Formula	Space group	Functional	Result
Ga₂AsSeI	Pmn2₁	r²SCAN, averaged at 300 K	⟨m_h*⟩ 0.83 m_e
LaBiNb₂O₈	C2	HSE06	theoretical smallest valence-to-conduction band separation at the same k-point 4.77 eV
Be₂Zn₂P₃	I4̄m2	r2SCAN	heat of formation -0.23 eV atom⁻¹
Rb₂AgBr₃	Pnma	r²SCAN+rVV10	V/N 33.8 Å³ per atom